First-principles data

β-Si₃N₄ (0001) surface with NH₂ and NH densities of 6.0 and 6.0 nm⁻², respectively, reaction N-Ta(NtBu)(NEt2)2* + NH3 → N-Ta(NtBu)(NH2)(NEt2)* + HNEt2 (co-reactant's ligand exchange; following N-H* + Ta(NtBu)(NEt2)3 → N-Ta(NtBu)(NEt2)2* + HNEt2; the grafted Ta is bonded to one NH of the surface), 1.50 nm² cell
functional: transition-state theory on rev-vdW-DF2//r2SCAN+rVV10
remark: r2SCAN+rVV10 missed its lab check on barriers
log10 of the gas-surface reaction rate in s⁻¹ per free site at a reactant gas pressure of 1 Torr and 100 °C: -4.2
log10 of the gas-surface reaction rate in s⁻¹ per free site at a reactant gas pressure of 1 Torr and 200 °C: -2.9
log10 of the gas-surface reaction rate in s⁻¹ per free site at a reactant gas pressure of 1 Torr and 300 °C: -2.0
log10 of the gas-surface reaction rate in s⁻¹ per free site at a reactant gas pressure of 1 Torr and 400 °C: -1.3
log10 k_ads→TS (k in s⁻¹) at 100 °C: 1.5
log10 k_ads→TS (k in s⁻¹) at 200 °C: 4.0

bilayer-stepped 4H-SiC(0001):H surface, reaction SiH3(g) + H* → SiH4(g) (abstraction by a radical) at a surface C atom at a step's edge, 2.62 nm² cell
functional: transition-state theory on HSE06-D3(BJ)//r2SCAN+rVV10
remark: r2SCAN+rVV10 missed its lab check on barriers; a barrierless path may exist
log10 of the gas-surface reaction rate in s⁻¹ per free site at a reactant gas pressure of 1 Torr and 1100 °C: 2.8
log10 of the gas-surface reaction rate in s⁻¹ per free site at a reactant gas pressure of 1 Torr and 1350 °C: 3.1
log10 of the gas-surface reaction rate in s⁻¹ per free site at a reactant gas pressure of 1 Torr and 1600 °C: 3.3

Si(100)-(2×1), with one F on each dimer atom, etch step (*Ge)(*Si)SiF2 + HF(g) → (*Si)SiF3 + *GeH (HF breaking the Si-Ge back bond; once the site has reacted with 1 F2; Ge in place of one of the site's Si neighbours), 1.18 nm² cell
functional: transition-state theory on ωB97M-V//r2SCAN+rVV10 with a CCSD(T) cluster correction
remark: r2SCAN+rVV10 missed its lab check on barriers
log10 of the rate of passing over the activation barrier in s⁻¹ per available site, gas reactant at 1 Torr, 25 °C: -19.0
log10 of the rate of passing over the activation barrier in s⁻¹ per available site, gas reactant at 1 Torr, 250 °C: -9.7
log10 of the rate of passing over the activation barrier in s⁻¹ per available site, gas reactant at 1 Torr, 600 °C: -4.7
log10 k_ads→TS (s⁻¹) at 25 °C, adsorbed state as reactant: -13.9
log10 k_ads→TS (s⁻¹) at 250 °C, adsorbed state as reactant: -2.8
log10 k_ads→TS (s⁻¹) at 600 °C, adsorbed state as reactant: 3.1

Ge(100)-(2×1):H with one H per dimer atom, etch step (*Ge)2(*GeH)GeF + H2O(g) → (*Ge)2GeF(OH) + *GeH2 (H2O breaking the Ge-Ge dimer bond), 1.28 nm² cell
functional: transition-state theory on rev-vdW-DF2//r2SCAN+rVV10
remark: r2SCAN+rVV10 missed its lab check on barriers
log₁₀[r(1 Torr, 25 °C)/s⁻¹] for reaction from the gas phase (r per free site): -8.7
log₁₀[r(1 Torr, 250 °C)/s⁻¹] for reaction from the gas phase (r per free site): -3.9
log₁₀[r(1 Torr, 600 °C)/s⁻¹] for reaction from the gas phase (r per free site): -1.3
log10 of the elementary-step rate constant in s⁻¹ from the adsorbed state at T = 25 °C: -4.0
log10 of the elementary-step rate constant in s⁻¹ from the adsorbed state at T = 250 °C: 2.6
log10 of the elementary-step rate constant in s⁻¹ from the adsorbed state at T = 600 °C: 6.1

H-covered silicon (001) surface with 2×1 periodicity, apart from the reaction site, containing one subsurface Sb atom just under the reaction site, reaction Ge2H6(g) → GeH3* + GeH3* (dissociative adsorption) at the two atoms of one dimer (bare Si and bare Si), 2.36 nm² cell
functional: transition-state theory on rev-vdW-DF2//r2SCAN+rVV10
remark: r2SCAN+rVV10 missed its lab check on barriers
log10 of the gas-surface reaction rate in s⁻¹ per free site at a reactant gas pressure of 1 Torr and 400 °C: 0.6
log10 of the gas-surface reaction rate in s⁻¹ per free site at a reactant gas pressure of 1 Torr and 600 °C: 1.0
log10 of the gas-surface reaction rate in s⁻¹ per free site at a reactant gas pressure of 1 Torr and 800 °C: 1.3
log10 of the gas-surface reaction rate in s⁻¹ per free site at a reactant gas pressure of 1 Torr and 1000 °C: 1.6
log10 k_ads→TS (k in s⁻¹) at 400 °C: 8.7
log10 k_ads→TS (k in s⁻¹) at 600 °C: 9.6

amorphous InGaZnO₄ with an areal OH density of 6.9 groups/nm², reaction O-TiCl3* + H2O → O-TiCl2(OH)* + HCl (co-reactant's ligand exchange; following O-H* + TiCl4 → O-TiCl3* + HCl; the grafted Ti is bonded to one O and one OH of the surface), 1.16 nm² cell
functional: transition-state theory on ωB97M-V//r2SCAN+rVV10
remark: r2SCAN+rVV10 missed its lab check on barriers; one patch of a glass that a learned potential made; the products lie above the transition state
log10 of the gas-surface reaction rate in s⁻¹ per free site at a reactant gas pressure of 1 Torr and 100 °C: 3.4
log10 of the gas-surface reaction rate in s⁻¹ per free site at a reactant gas pressure of 1 Torr and 200 °C: 3.1
log10 of the gas-surface reaction rate in s⁻¹ per free site at a reactant gas pressure of 1 Torr and 300 °C: 2.9
log10 of the gas-surface reaction rate in s⁻¹ per free site at a reactant gas pressure of 1 Torr and 400 °C: 2.8
log10 k_ads→TS (k in s⁻¹) at 100 °C: 4.3
log10 k_ads→TS (k in s⁻¹) at 200 °C: 6.2

amorphous SiO2 with 4.1 OH per nm², etch step (*O)3SiF + HF(g) → (*O)2SiF2 + *OH (HF breaking the Si-O back bond, with a neighbouring group of the surface as the proton's relay), at a site where one Si atom starts bonded to F at 1.59, O at 1.60, O at 1.63, O at 1.63 Å, 1.45 nm² cell
functional: transition-state theory on RPBE//r2SCAN+rVV10
remark: r2SCAN+rVV10 missed its lab check on barriers; one patch of a glass that a learned potential made; one site of one small amorphous model; the reference surface relaxed to a lower form; the surface is metastable, as it has a lower form
log10 of the rate of passing over the activation barrier in s⁻¹ per available site, gas reactant at 1 Torr, 25 °C: -26.1
log10 of the rate of passing over the activation barrier in s⁻¹ per available site, gas reactant at 1 Torr, 250 °C: -14.2
log10 of the rate of passing over the activation barrier in s⁻¹ per available site, gas reactant at 1 Torr, 600 °C: -7.8
log10 k_ads→TS (s⁻¹) at 25 °C, adsorbed state as reactant: -19.7
log10 k_ads→TS (s⁻¹) at 250 °C, adsorbed state as reactant: -6.0

monolayer MoSe2, etch step Cl2(g) → Cl (held as an anion, near the surface but with no covalent bond to it) + Cl (on 1 Se) (Cl2 breaking its Cl-Cl bond), 1.51 nm² cell
functional: transition-state theory on r2SCAN+rVV10
remark: not checked against measurements
log10 of the rate of passing over the activation barrier in s⁻¹ per available site, gas reactant at 1 Torr, 25 °C: -11.0
log10 of the rate of passing over the activation barrier in s⁻¹ per available site, gas reactant at 1 Torr, 250 °C: -5.1
log10 of the rate of passing over the activation barrier in s⁻¹ per available site, gas reactant at 1 Torr, 600 °C: -1.8
log10 k_ads→TS (s⁻¹) at 25 °C, adsorbed state as reactant: -5.6
log10 k_ads→TS (s⁻¹) at 250 °C, adsorbed state as reactant: 2.1
log10 k_ads→TS (s⁻¹) at 600 °C, adsorbed state as reactant: 6.2

H/Si(001)-(2×1), reaction Si3H8(g) + H* → SiH3* + Si2H6(g) (exchange with a surface group; the molecule's Si atom gives one of its own H atoms to the leaving group, and takes the surface's) at a surface Ge atom next to Ge, 2.36 nm² cell
functional: transition-state theory on rev-vdW-DF2//r2SCAN+rVV10
remark: not checked against measurements
log10 of the gas-surface reaction rate in s⁻¹ per free site at a reactant gas pressure of 1 Torr and 400 °C: -8.5
log10 of the gas-surface reaction rate in s⁻¹ per free site at a reactant gas pressure of 1 Torr and 600 °C: -6.1
log10 of the gas-surface reaction rate in s⁻¹ per free site at a reactant gas pressure of 1 Torr and 800 °C: -4.6
log10 of the gas-surface reaction rate in s⁻¹ per free site at a reactant gas pressure of 1 Torr and 1000 °C: -3.5
log10 k_ads→TS (k in s⁻¹) at 400 °C: 0.5
log10 k_ads→TS (k in s⁻¹) at 600 °C: 3.4

fluorine-terminated m-HfO₂(-111) with a F surface density of 18.3 nm⁻², ligand transfer F* + AlH(CH3)2 → H* + AlF(CH3)2, which hands H to a top Hf atom (originally bonded to 5 F and 3 O), 1.31 nm² cell
functional: transition-state theory on rev-vdW-DF2//r2SCAN+rVV10
remark: r2SCAN+rVV10 missed its lab check on barriers; a lower path may exist; other bonds change too; the products lie above the transition state; the starting site has a lower form; the surface is metastable, as it has a lower form
log10 of the rate of passing over the activation barrier in s⁻¹ per available site, gas reactant at 1 Torr, 350 °C: 2.8
log10 k_ads→TS (s⁻¹) at 150 °C, adsorbed state as reactant: 0.6
log10 k_ads→TS (s⁻¹) at 250 °C, adsorbed state as reactant: 3.0
log10 k_ads→TS (s⁻¹) at 350 °C, adsorbed state as reactant: 4.5

AlN(000-1):H, reaction In(CH3)3(g) + H* → In(CH3)2* + CH4(g) (exchange with a surface group; the molecule's C atom bonds to the surface group's H atom, and the rest of the molecule stays on the surface) at a surface N atom, H on three top atoms in four, 1.00 nm² cell
functional: transition-state theory on r2SCAN+rVV10
remark: not checked against measurements
log10 of the gas-surface reaction rate in s⁻¹ per free site at a reactant gas pressure of 1 Torr and 1100 °C: 1.9
log10 of the gas-surface reaction rate in s⁻¹ per free site at a reactant gas pressure of 1 Torr and 1350 °C: 1.7
log10 of the gas-surface reaction rate in s⁻¹ per free site at a reactant gas pressure of 1 Torr and 1600 °C: 1.6
log10 k_ads→TS (k in s⁻¹) at 1100 °C: 9.4
log10 k_ads→TS (k in s⁻¹) at 1350 °C: 10.1
log10 k_ads→TS (k in s⁻¹) at 1600 °C: 10.6